Calculated properties

Within Boltzmann equation in r2SCAN+U, α-diiron trioxide (No. 167) (temperature: 300) (remark: without scattering by spins) is found to have a κ_l,avg at room temperature from r²SCAN+U of 14.6 W/m-K, a lowest directional κ_L at room temperature (r2SCAN+U, phonon BTE) of 14.26 W/m-K and a κ_L,max/κ_L,min at room temperature from the r²SCAN+U phonon BTE of 1.07. Measurements on it find a thermal conductivity of 11.3 W/(m K) (hematite, 298 K, natural).
NiGeTeO₆ (No. 149) (temperature: 300) was studied in Boltzmann equation in r2SCAN+U (remark: without scattering by spins), where its κ_l,avg at room temperature from r²SCAN+U equals 14.4 W/m-K, its lowest directional κ_L at room temperature (r2SCAN+U, phonon BTE) equals 10.82 W/m-K and its κ_L,max/κ_L,min at room temperature from the r²SCAN+U phonon BTE equals 1.50.
Within Boltzmann equation in r2SCAN+U, Mg₂VO₃ (No. 139) (temperature: 300) (remark: without scattering by spins) is found to have a κ_l,avg at room temperature from r²SCAN+U of 34.73 W/m-K, a lowest directional κ_L at room temperature (r2SCAN+U, phonon BTE) of 23.11 W/m-K and a κ_L,max/κ_L,min at room temperature from the r²SCAN+U phonon BTE of 1.75.
Al₂VO₅ (No. 15) (temperature: 300) was studied in Boltzmann equation in r2SCAN+U (remark: without scattering by spins), where its κ_l,avg at room temperature from r²SCAN+U equals 14.39 W/m-K, its lowest directional κ_L at room temperature (r2SCAN+U, phonon BTE) equals 12.94 W/m-K and its κ_L,max/κ_L,min at room temperature from the r²SCAN+U phonon BTE equals 1.24.
Within Boltzmann equation in r2SCAN+U, FeIrO₄ (No. 13) (temperature: 300) (remark: without scattering by electrons or spins; metallic, and in good metals electrons carry most of the heat; the lattice part leaves out scattering by electrons, so may be too high) is found to have a κ_l,avg at room temperature from r²SCAN+U of 13.49 W/m-K, a lowest directional κ_L at room temperature (r2SCAN+U, phonon BTE) of 11.50 W/m-K and a κ_L,max/κ_L,min at room temperature from the r²SCAN+U phonon BTE of 1.49.
GeV₃O₉ (No. 130) (temperature: 300) was studied in Boltzmann equation in r2SCAN+U (remark: without scattering by spins), where its κ_l,avg at room temperature from r²SCAN+U equals 1.60 W/m-K, its lowest directional κ_L at room temperature (r2SCAN+U, phonon BTE) equals 1.36 W/m-K and its κ_L,max/κ_L,min at room temperature from the r²SCAN+U phonon BTE equals 1.30.
Within Boltzmann equation in r2SCAN+U, Lu₂V₂O₇ (No. 2) (temperature: 300) (remark: without scattering by spins) is found to have a κ_l,avg at room temperature from r²SCAN+U of 6.37 W/m-K, a lowest directional κ_L at room temperature (r2SCAN+U, phonon BTE) of 5.69 W/m-K and a κ_L,max/κ_L,min at room temperature from the r²SCAN+U phonon BTE of 1.24.